DFT-r2SCAN run on InAu3Y2 [Fmmm] finished: Re εr at 633 nm wavelength = -1.5, imaginary permittivity ε″ at 633 nm = 12
DFT-r2SCAN run on AuRh3Zr2 [P-3m1] finished: Re εr at 633 nm wavelength = 8.7, imaginary permittivity ε″ at 633 nm = 26
DFT-r2SCAN run on Li4RhH6 [R-3c] finished: Re εr at 633 nm wavelength = -2.4, imaginary permittivity ε″ at 633 nm = 0.72
DFT-r2SCAN run on AuSc4C3 [P63/mmc] finished: Re εr at 633 nm wavelength = -2.1, imaginary permittivity ε″ at 633 nm = 30
DFT-r2SCAN run on Al6CrLi [P4/mmm] finished: Re εr at 633 nm wavelength = -3.6, imaginary permittivity ε″ at 633 nm = 43
DFT-r2SCAN run on RuNb2Ta [F-43m] finished: Re εr at 633 nm wavelength = -7.9, imaginary permittivity ε″ at 633 nm = 30
DFT-r2SCAN run on Zn4Mg4Ba3 [Immm] finished: Re εr at 633 nm wavelength = -12, imaginary permittivity ε″ at 633 nm = 21
DFT-r2SCAN run on AuNiZr [I4mm] finished: Re εr at 633 nm wavelength = 18, imaginary permittivity ε″ at 633 nm = 19
DFT-r2SCAN run on Ca2Ni3SnGe [Pmma] finished: Re εr at 633 nm wavelength = -4.7, imaginary permittivity ε″ at 633 nm = 15
DFT-r2SCAN run on NbBiSe [C2/m] finished: Re εr at 633 nm wavelength = 8.3, imaginary permittivity ε″ at 633 nm = 17
DFT-r2SCAN run on Sc8NSe3S3 [R-3m] finished: Re εr at 633 nm wavelength = -3.3, imaginary permittivity ε″ at 633 nm = 10
DFT-r2SCAN run on Ir2Rh2FeY2B4 [Fmmm] finished: Re εr at 633 nm wavelength = 2.7, imaginary permittivity ε″ at 633 nm = 26
DFT-r2SCAN run on lanthanum aluminum germanide (LaAlGe) [I41md] finished: Re εr at 633 nm wavelength = 0.40, imaginary permittivity ε″ at 633 nm = 15
DFT-r2SCAN run on Zr3PdIn4 [P4/mmm] finished: Re εr at 633 nm wavelength = 1.9, imaginary permittivity ε″ at 633 nm = 17
DFT-r2SCAN run on VTiGe [I4/mmm] finished: Re εr at 633 nm wavelength = -0.57, imaginary permittivity ε″ at 633 nm = 22
r2SCAN+rVV10 run on 1T-SiTe2 [P-3m1] finished: Re εr at 633 nm wavelength = 13, imaginary permittivity ε″ at 633 nm = 10
DFT-r2SCAN run on AlGa2Ca2 [C2/m] finished: Re εr at 633 nm wavelength = -0.67, imaginary permittivity ε″ at 633 nm = 20
DFT-r2SCAN run on VPd3 [Pm-3m] finished: Re εr at 633 nm wavelength = -3.0, imaginary permittivity ε″ at 633 nm = 28
DFT-r2SCAN run on Bi2La5O12 [C2/m] finished: Re εr at 633 nm wavelength = 4.8, imaginary permittivity ε″ at 633 nm = 0.06
r2SCAN+rVV10 run on LaYGeSe [R3m] finished: Re εr at 633 nm wavelength = 4.5, imaginary permittivity ε″ at 633 nm = 8.8
DFT-r2SCAN run on Ti3Rh2Cu [P4/mmm] finished: Re εr at 633 nm wavelength = -2.0, imaginary permittivity ε″ at 633 nm = 14
r2SCAN+rVV10 run on Sc2La2Sb2P [I4/mmm] finished: Re εr at 633 nm wavelength = 6.4, imaginary permittivity ε″ at 633 nm = 8.3
DFT-r2SCAN run on La2Al7 [P-3m1] finished: Re εr at 633 nm wavelength = -5.1, imaginary permittivity ε″ at 633 nm = 34
DFT-r2SCAN run on Ti4As3 [I-43d] finished: Re εr at 633 nm wavelength = -2.9, imaginary permittivity ε″ at 633 nm = 14